compound & space group & system & functional & remark & E$_{vac}$ − E$_{VBM}$ [eV] & measured \\
\hline
antifluorite rubidium sulfide & Fm$\bar{3}$m & (111) slab, 9.0 Å slab & HSE06@PBE & - & 3.65 & - \\
trigonal Zn$_{2}$SeTe & P3m1 & (11$\bar{2}$0) slab, 8.4 Å slab & TPSS & - & 5.59 & - \\
trigonal Zn$_{4}$SSe$_{2}$Te & P3m1 & (11$\bar{2}$0) slab, 6.1 Å slab & PBE & - & 5.71 & - \\
trigonal MoSeTe & P$\bar{3}$m1 & freestanding sheet, 3L & rev-vdW-DF2 & doubtful & 5.14 & - \\
monoclinic LiSbSe$_{2}$ & P2$_{1}$/m & (010) slab, 17.2 Å slab & revPBE+D3(BJ) & - & 4.73 & - \\
In2AlPAs2 & Cm & (010) surface, 4.1 Å film & RPBE & - & 5.23 & - \\
rhombohedral CsICl$_{2}$ (cesium dichloroiodide) & R$\bar{3}$m & (10$\bar{1}$0) slab, 7.2 Å slab & r²SCAN & - & 6.17 & - \\
BAl2As2Sb & Imm2 & (100) surface, 7.8 Å film & LDA & - & 5.31 & - \\
tetragonal SrCaTe$_{2}$ & P4/mmm & (110) slab, 12.9 Å slab & PBEsol+D3(BJ) & - & 4.44 & - \\
orthorhombic CsTlP$_{2}$S$_{6}$ & Imm2 & (100) slab, 14.2 Å slab & PBEsol & - & 5.68 & - \\
monoclinic WMoSe$_{4}$ & Pm & freestanding sheet, 1L & r2SCAN+rVV10 & - & 5.42 & - \\
theta-alumina & - & (100) slab, 11.6 Å slab & LDA & - & 7.36 & - \\
3R-MoSSe & - & freestanding sheet, 4L & LDA & doubtful & 6.01 & - \\
SiO2 & Cc & (010) surface, 13.2 Å film & LDA & - & 6.88 & SiO2 (amorphous): ionisation energy = 9.4 eV \\
YBiO$_{2}$Cl$_{2}$ & - & freestanding sheet & HSE06@PBE & - & 7.63 & - \\
MgGeN2 & P3m1 & (11-20) surface, 6.4 Å film & PBE+D3 & - & 5.04 & - \\
hexagonal BN (boron nitride) & P$\bar{6}$m2 & freestanding sheet, 1L & rev-vdW-DF2 & - & 5.97 & - \\
monoclinic gallium oxide & - & (100) slab, 11.9 Å slab & PW91 & - & 7.06 & - \\
monoclinic InTe (indium monotelluride) & C2/m & (010) slab, 4.4 Å slab & PBE+D3(BJ) & - & 5.06 & - \\
trigonal ZrSSe & P3m1 & freestanding sheet, 1L & HSE06@PBE & doubtful & 6.19 & - \\
orthorhombic HfWO$_{4}$ & Pmn2$_{1}$ & (100) slab, 6.1 Å slab & r²SCAN & - & 3.66 & - \\
trigonal Sc$_{2}$InAl$_{3}$N$_{6}$ & P31m & (10$\bar{1}$0) slab, 9.8 Å slab & PBEsol & - & 4.39 & - \\
SnSiO4 & I41/amd & (110) surface, 4.6 Å film & PBE & - & 7.87 & - \\
InSe & R3m & sheet, 3 layers & PBE+D3(BJ) & - & 5.48 & - \\